amorphous In-Zn oxide (In:Zn = 1:2), In atom (bonded to 5 O at 2.08 to 2.25 Å), defect-free, quenched sample 5
functional: HSE06 on r2SCAN geometries
remark: such values missed their lab check, which had only other elements; a learned potential made the glass
¹¹⁵In quadrupolar coupling constant C_Q: 260 MHz

clean Cu(111), C atom (bonded to 3 H and C; one of 3 alike) of intact adsorbed tBuNH2, areal coverage of 1.14 per square nanometer
functional: r2SCAN ΔSCF on r2SCAN+rVV10 geometries
remark: not checked against measurements
initial-state part of the C 1s shift (relative to C bonded to 3 H and C in gaseous tBuNH2, after adding the adsorbate-free surface's work function): 1.45 eV

amorphous indium-zinc oxide (1:3 In:Zn), O atom (of a hydroxyl; neighbours Zn at 1.94 Å (which has 4 O), Zn at 2.14 Å (5 O), In at 2.45 Å (4 O); H at 0.977 Å; 0.98 Å from the defect) at interstitial H (charge -1; as a hydroxyl; nearest metals Zn at 2.4 Å, Zn at 2.9 Å, In at 2.9 Å, Zn at 2.9 Å and In at 3.0 Å)
functional: LAK ΔSCF on r2SCAN geometries
remark: a learned potential made the glass; it may ionize in a larger cell; metals trap two of the electrons, and in HSE06 such forms are almost never as stable as charge +1; includes a lasting rearrangement of the glass; without the cell's charged background, about 0.2 eV higher per unit of positive charge
O 1s core-level shift (CLS) from the mean O binding energy in the pristine film: 1.34 eV

CH3N(CH3)CH2C(CH2)O adsorbed on Ni/Si-terminated NiSi(010) (axes b < a < c)
functional: rev-vdW-DF2
longest C–N bond in the adsorbed species: 1.52 Å

the reaction Ni(CH2CHCH2)(Cp)* → Ni(CH2CCH2)(Cp)* + H* on Si-terminated NiSi2(111) precovered with 5.2 CH3 per nm², 1.15 nm² cell
functional: harmonic transition-state theory on rev-vdW-DF2
remark: this method missed its lab check on clean surfaces' barriers; DFT didn't follow the whole path; may be too fast, as any rise to the separated fragments isn't counted
lg(k_fwd/s⁻¹) at 200 °C: -3.8
lg(k_fwd/s⁻¹) at 300 °C: -0.7
lg(k_fwd/s⁻¹) at 400 °C: 1.5
log10 of the reactive sticking coefficient at 300 °C, neglecting site blocking by the layer: -14.1

hexagonal La₂O₃, substitutional C on the La site (CLa), total magnetic moment 2 μB for q = +3 and 1 μB for q = +2
functional: DD-r2SCAN
remark: the same atoms are lower as another defect; such values missed their lab check
E_rel (q = +3, from the q = +2 geometry): 1.10 eV
HR factor, q = +3, starting at the q = +2 geometry: 40
accepting-mode phonon energy ħΩ for charge state +3, along the +3/+2 configuration coordinate: 23 meV
E_rel (q = +2, from the q = +3 geometry): 1.25 eV
HR factor, q = +2, starting at the q = +3 geometry: 42
accepting-mode phonon energy ħΩ for charge state +2, along the +3/+2 configuration coordinate: 26 meV

monoclinic Ga₂O₃, substitutional Be on the Ga site next to an O vacancy defect (BeGa–VO), charge 0, spin 1/2, on the Ga site with 4 O at a mean 1.84 Å and the O site with 3 Ga at a mean 1.91 Å, about Cs symmetry, nucleus: O with 3 Ga at 1.83 to 1.93 Å, 1.93 Å from the atom with the most spin, mean of 2 alike
functional: DD-PBE0 on HSE06 geometries
remark: this charge is never the stable one
¹⁷O isotropic hyperfine coupling constant: -57.6 MHz
anisotropic part b of the ¹⁷O hyperfine interaction (A∥ = a_iso + 2b): -3.45 MHz
oxygen-17 quadrupole coupling constant (QCC): 6.83 MHz
integrated spin magnetization in the atom's Voronoi volume: 0.034 electrons

amorphous gallium-zinc oxide (2:1 Ga:Zn), O atom (bonded to 2 Ga and 1 Zn at 1.82 to 1.92 Å), pristine structure from quench run 8
functional: HSE06 on r2SCAN geometries
remark: such values missed their lab check; a learned potential made the glass
NQCC C_Q for ¹⁷O: 5.54 MHz